Computed values

We ran optB88-vdW on the (001) surface of Au3In2Bi2 (C2/m) (17.2 Å film) and found that its WF is 4.08 eV.
When a (10-10) film of TiTaAl (about 8 Å thick, with Ga for the outermost Al) is calculated with DFT-HSE06, the electronic density of states near the Fermi level (within about 0.2 eV) is 0.587 states/eV per atom.
When the (100) surface of tetragonal InRh2Np2 (P4/mbm, no. 127) (11.2-Å-thick slab) is calculated with DFT-PBEsol, the electronic density of states near the Fermi level (within about 0.2 eV) is 2.739 states/eV per atom, the spin polarization around the Fermi energy is 75.06 % and the highest spin magnetic moment among all atomic sites is 3.419 Bohr magnetons.
We ran AM05 on Pb substituting for Ag in Ag3Te (Pm-3m) (1 in 24) (remark: doubtful: it includes the strain energy of another functional's geometry) and found that its energy of substitution is 0.59 eV.
When the (100) surface of Rb2NiH4 (I4/mmm) (14.6 Å film) is calculated with DFT-HSE06, the E_vac − E_CBM is 1.66 eV.
We ran DFT-r2SCAN on the (0001) surface of C40 tantalum digermanide (6.7-Å-thick slab) and found that its γ_surf is 1.87 J/m^2.
When the (110) surface of monoclinic Ni2HfTe3 (C2/m, no. 12) (11.2-Å-thick slab) is calculated with DFT-PBEsol, the WF is 4.58 eV.
When SrCaGa2 (Amm2) is calculated with vdW-DF3-opt1, the electronic density of states near the Fermi level (within about 0.2 eV) is 0.550 states/eV per atom and the mean carrier speed at the Fermi energy is 4.637 10⁵ m/s.
When a V_Pd^{0} center (4-fold site) in tetragonal Ga4AuPd3Ca2 (P-4m2, no. 115) (30-atom cell, chemical potentials of the pure elements) is calculated with DFT-r2SCAN, the E_f is 1.40 eV.
We ran MACE-MPA-0+D3(BJ) (machine-learned potential) on In3AlGaSbAs4 (Cm) and found that its cell volume per atom is 27.2 Å³/atom.
We ran RS-DDH on a vanadium atom occupying a Si lattice site in tetragonal silicon(IV) sulfide (site fraction 1/8) and found that its theoretical largest spacing between adjacent energy levels near the Fermi level is 2.644 eV, its theoretical highest occupied to lowest unoccupied eigenvalue gap is 2.644 eV, its net spin magnetisation per cell is 1 Bohr magnetons and its highest spin magnetic moment among all atomic sites is 1.011 Bohr magnetons.
We ran LDA (VWN) on a Sn_Ga center (next to 8 Ga and 4 Hf) in monoclinic Ga5HfMg2 (C2/m, no. 12) (site fraction 1/20) and found that its electronic density of states near the Fermi level (within about 0.4 eV) is 0.400 states/eV per atom.
We ran DFT (LDA) on monoclinic VRbOI4 (C2/m, no. 12) and found that its net magnetization is 0.08 μB per atom.
When Sn2Ge8SeS5Te4 (Amm2) is calculated with DFT-PBEsol (remark: doubtful: the cell and its end members may not have kept one structure), the SnGe4Se3Te2–SnGe4S3Te2 mixing energy (I4mm endmembers as reference) is -0.571 meV/atom.
When SrMg4 (I4/m) is calculated with DFT-r2SCAN, the ΔEf is 0.01 eV atom⁻¹.
When tetragonal AlCs2HF4 (P4/mmm, no. 123) is calculated with DFT-r2SCAN, the cell volume per atom is 20.6 Å³/atom.
When the (100) surface of YRh2GaSi (P4/nmm) (6.1 Å film) is calculated with DFT-r2SCAN, the WF is 4.15 eV.
When monoclinic Pt4SrSb4P2 (Cc, no. 9) is calculated with DFT-r2SCAN (remark: doubtful: the gap is so narrow that the bands may be inverted), the direction-averaged hole mass mh (harmonic mean) is 0.285 m_e.
We ran DFT-PBEsol on Sc5O2 (P-1) and found that its electronic density of states near the Fermi level (within about 0.4 eV) is 1.056 states/eV per atom.
When monoclinic TlKRb2I4 (P2/m, no. 10) is calculated with DFT-HSE06, the theoretical largest spacing between adjacent energy levels near the Fermi level is 4.271 eV and the theoretical highest occupied to lowest unoccupied eigenvalue gap is 4.271 eV.
When tetragonal CuAu4 (I4/m, no. 87) is calculated with DFT-PBEsol, the lowest optical phonon frequency at Γ (imaginary shown as negative) is 60.42 cm-1.
When the (100) surface of tetragonal TaZrSi (P4/nmm, no. 129) (5.7-Å-thick slab) is calculated with DFT-r2SCAN, the average nearest-neighbor distance ⟨dNN⟩ is 2.702 Å, the vertical distance between the film's topmost and bottommost nuclei is 3.932 Å and the shortest interatomic contact is 2.677 Å.
We ran r2SCAN+D3(BJ) on orthorhombic W6NbTaS12Se4 (Imm2, no. 44) and found that its ρ_calc is 7.607 g/cc, its average nearest-neighbor distance ⟨dNN⟩ is 2.451 Å, its unit-cell edge length a is 3.231 Å, its cell length b is 50.13 Å, its unit cell dimension c is 5.599 Å and its Nb–neighbour distance averaged over the 6 closest atoms is 2.556 Å.
When a V_Pd^{0} center (site 1 of 4) in monoclinic Pd8YSr3 (Cm, no. 8) (36-atom cell, chemical potentials of the pure elements) is calculated with DFT-r2SCAN, the E_f is 1.90 eV.